DFT results

According to DFT (PBEsol), MoRuSi in P-6m2 (on the lattice of MoRuGe) has a DOS near EF (about ±0.2 eV) of 0.406 states/eV per atom, a mean magnitude of the group velocity on the Fermi surface of 4.967 10⁵ m/s, a Hill-averaged shear modulus GH of 86.60 GPa, a VRH Young's modulus of 230.1 GPa, a stiffness matrix element C11 of 379.4 GPa and a stiffness matrix element C12 of 246.0 GPa. According to DFT (PBEsol), In₂NiAg in P3m1, trigonal (8 GPa) (remark: doubtful: the k-mesh, or the interpolation on it, may be too coarse) has a DOS near EF (about ±0.2 eV) of 0.473 states/eV per atom and a mean magnitude of the group velocity on the Fermi surface of 5.936 10⁵ m/s. According to DFT (PBEsol), Co₄Fe₂Si₃Ge in Pmm2, orthorhombic has a DOS near EF (about ±0.2 eV) of 0.757 states/eV per atom, a spin polarization around the Fermi energy of -27.38 % and a largest local spin magnetic moment μ_spin of 1.970 Bohr magnetons. According to hybrid DFT (HSE06), NiAs-type PtSb in P6₃/mmc, hexagonal has a DOS near EF (about ±0.2 eV) of 0.373 states/eV per atom, a mean magnitude of the group velocity on the Fermi surface of 8.958 10⁵ m/s, a Hill-averaged shear modulus GH of 29.93 GPa, a VRH Young's modulus of 83.86 GPa, a stiffness matrix element C11 of 180.6 GPa and a stiffness matrix element C12 of 115.8 GPa. At the DFT (r2SCAN) level, Cs2PtF5 in P4/mmm (on the lattice of Fr2PtF5) shows a DOS near EF (about ±0.2 eV) of 0.063 states/eV per atom. At the DFT (r2SCAN) level, AuNi₂Hf₂ in P4/mbm, tetragonal shows a DOS near EF (about ±0.2 eV) of 0.512 states/eV per atom. At the DFT (PBEsol) level, MoMn₂ in C2/m, monoclinic shows a DOS near EF (about ±0.2 eV) of 1.447 states/eV per atom, a spin polarization around the Fermi energy of 56.83 %, a Hill-averaged shear modulus GH of 71.22 GPa, a VRH Young's modulus of 195.2 GPa, a largest local spin magnetic moment μ_spin of 1.637 Bohr magnetons and a Poisson's ratio νH in the Hill approximation of 0.370. At the vdW-DF level, AlCu₇ in I4/mmm, tetragonal shows a DOS near EF (about ±0.2 eV) of 0.279 states/eV per atom. At the DFT (r2SCAN) level, La₄SeS₄ in C2/m, monoclinic shows a DOS near EF (about ±0.2 eV) of 0.474 states/eV per atom. According to r2SCAN+rVV10, Sn₃S₃Se₂Te in P3m1, trigonal (+1.6% (0001) biaxial strain) (remark: doubtful: the average over energy may be far from the value at the Fermi level itself, and can even change the other way) has a DOS near EF (about ±0.2 eV) of 0.125 states/eV per atom. According to MS0, PdAu4 in Immm has a DOS near EF (about ±0.2 eV) of 0.354 states/eV per atom. According to r2SCAN+D3(BJ), VRe₂S₄Te₂ in P3m1, trigonal has a DOS near EF (about ±0.2 eV) of 0.462 states/eV per atom, a spin polarization around the Fermi energy of -8.97 % and a largest local spin magnetic moment μ_spin of 1.009 Bohr magnetons.